DFT results

r2SCAN predicts that a slab model of the (001) surface of YS (about 11 Å thick) has a near-Fermi-level density of states (DOS, window half-width ≈ 0.2 eV) of 0.496 states/eV per atom.
MVS gives the (110) surface of orthorhombic Ca2Ag in Pnma (7.1 Å film) a near-Fermi-level density of states (DOS, window half-width ≈ 0.2 eV) of 0.830 states/eV per atom.
PBEsol gives a slab model of the (001) surface of Co2Pt (about 11 Å thick, with Ni for the outermost Co) a near-Fermi-level density of states (DOS, window half-width ≈ 0.2 eV) of 1.196 states/eV per atom, a spin polarization near the Fermi level of -64.67 % and a maximum spin magnetic moment on a single atom of 1.866 μB.
HSE06 predicts that the (110) surface of IrPt8 in I4/mmm (5.9 Å film) has a near-Fermi-level density of states (DOS, window half-width ≈ 0.2 eV) of 0.840 states/eV per atom.
HISS gives the (101) surface of tetragonal MoAl4 in I4/m (12.4 Å film) a near-Fermi-level density of states (DOS, window half-width ≈ 0.2 eV) of 0.345 states/eV per atom.
r²SCAN+SOC gives an atomically thin sheet of rhombohedral ordered Zr0.75Ti0.25Te2 in R-3m (3 layers) (remark: doubtful) a near-Fermi-level density of states (DOS, window half-width ≈ 0.2 eV) of 0.255 states/eV per atom.
r2SCAN gives a (001) film of SrZn (about 12 Å thick) a near-Fermi-level density of states (DOS, window half-width ≈ 0.2 eV) of 0.836 states/eV per atom.
r2SCAN gives the (11-20) surface of trigonal YCu2As2 in P-3m1 (4.0 Å film) a near-Fermi-level density of states (DOS, window half-width ≈ 0.2 eV) of 0.598 states/eV per atom.
PBEsol gives the (101) surface of VMo4Ge3 in I4/mcm (4.3 Å film) a near-Fermi-level density of states (DOS, window half-width ≈ 0.2 eV) of 0.588 states/eV per atom.
PBEsol gives the (001) surface of LuNiAl2 in Cmcm (6.8 Å film) a near-Fermi-level density of states (DOS, window half-width ≈ 0.2 eV) of 0.742 states/eV per atom.
PBEsol predicts that the (001) surface of orthorhombic Ta6W5Ru in Immm (6.8 Å film) has a near-Fermi-level density of states (DOS, window half-width ≈ 0.2 eV) of 1.093 states/eV per atom.
r²SCAN+SOC predicts that the (11-20) surface of hexagonal Sc4InBiN2 in P-6m2 (4.9 Å film) has a near-Fermi-level density of states (DOS, window half-width ≈ 0.2 eV) of 0.836 states/eV per atom.
HSE06 predicts that the (110) surface of cubic TiNb in Pm-3m (4.6 Å film) has a near-Fermi-level density of states (DOS, window half-width ≈ 0.2 eV) of 1.112 states/eV per atom.
PBEsol gives the (10-10) surface of hexagonal CoMoAs2 in P63/mmc (14.8 Å film) a near-Fermi-level density of states (DOS, window half-width ≈ 0.2 eV) of 0.660 states/eV per atom.
PBEsol gives the (101) surface of tetragonal SrSc2In3 in P4/mmm (3.5 Å film) a near-Fermi-level density of states (DOS, window half-width ≈ 0.2 eV) of 1.527 states/eV per atom.
PBEsol predicts that ZrNbSn in I4/mmm has a near-Fermi-level density of states (DOS, window half-width ≈ 0.2 eV) of 0.562 states/eV per atom, a G_VRH of 44.85 GPa, an E_VRH of 121.2 GPa, a C11 of 160.9 GPa, a C12 of 141.2 GPa and a C13 of 95.52 GPa.
vdW-DF3-opt2 gives the (110) surface of Pt8Ge in I4/mmm (11.7 Å film) a near-Fermi-level density of states (DOS, window half-width ≈ 0.2 eV) of 1.153 states/eV per atom.
r2SCAN predicts that tetragonal MnRh5In4 in P4/mmm has a near-Fermi-level density of states (DOS, window half-width ≈ 0.2 eV) of 0.315 states/eV per atom, a spin polarization near the Fermi level of 8.95 % and a maximum spin magnetic moment on a single atom of 4.117 μB.
SG4 gives the (010) surface of orthorhombic Ca6Zn5Ga in Cmmm (15.3 Å film) a near-Fermi-level density of states (DOS, window half-width ≈ 0.2 eV) of 0.726 states/eV per atom.
r2SCAN predicts that the (100) surface of tetragonal UBiTe in P4/nmm (4.3 Å film) has a near-Fermi-level density of states (DOS, window half-width ≈ 0.2 eV) of 0.436 states/eV per atom, a spin polarization near the Fermi level of 85.44 % and a maximum spin magnetic moment on a single atom of 2.775 μB.
LDA gives the (101) surface of tetragonal Ti2Ni2Ga in P4/mbm (9.6 Å film) a near-Fermi-level density of states (DOS, window half-width ≈ 0.2 eV) of 0.802 states/eV per atom.
PBEsol gives tetragonal CaPtCuGa2 in I-4m2 a near-Fermi-level density of states (DOS, window half-width ≈ 0.2 eV) of 0.490 states/eV per atom.
r²SCAN+SOC gives tetragonal MgNbPt2 in P4/mmm a near-Fermi-level density of states (DOS, window half-width ≈ 0.2 eV) of 0.378 states/eV per atom.
vdW-DF2 predicts that tetragonal Ta2MoGa2 in P4/mbm has a near-Fermi-level density of states (DOS, window half-width ≈ 0.2 eV) of 0.298 states/eV per atom.
HISS gives the (100) surface of tetragonal PdCu8 in I4/mmm (3.8 Å film) a near-Fermi-level density of states (DOS, window half-width ≈ 0.2 eV) of 0.248 states/eV per atom.
v2-sregTM predicts that a slab model of the (100) surface of Y8Ti (about 10 Å thick ({110} on the underlying cubic axes)) has a near-Fermi-level density of states (DOS, window half-width ≈ 0.2 eV) of 1.710 states/eV per atom.
HSE06 gives TaNb2Al in P4/mmm a near-Fermi-level density of states (DOS, window half-width ≈ 0.2 eV) of 0.451 states/eV per atom.
PBEsol predicts that orthorhombic V2FeGa in Ama2 has a near-Fermi-level density of states (DOS, window half-width ≈ 0.2 eV) of 0.631 states/eV per atom, a G_VRH of 107.5 GPa, an E_VRH of 275.8 GPa, a Hill-averaged Poisson ratio of 0.283, a longitudinal acoustic velocity (polycrystalline average) of 6.763 km/s and a S-wave velocity of the polycrystalline material of 3.721 km/s.
SG4 gives the (100) surface of monoclinic SrRhBi in P21/m (10.9 Å film) a near-Fermi-level density of states (DOS, window half-width ≈ 0.2 eV) of 0.469 states/eV per atom.
optB88-vdW gives the (11-20) surface of trigonal Ta10Ge7 in P-31m (7.7 Å film) a near-Fermi-level density of states (DOS, window half-width ≈ 0.2 eV) of 0.525 states/eV per atom.
optPBE-vdW predicts that Y3GaSe2 in Immm has a near-Fermi-level density of states (DOS, window half-width ≈ 0.2 eV) of 0.238 states/eV per atom.
HSE06 predicts that tetragonal AuAgIn in I4mm has a near-Fermi-level density of states (DOS, window half-width ≈ 0.2 eV) of 0.203 states/eV per atom.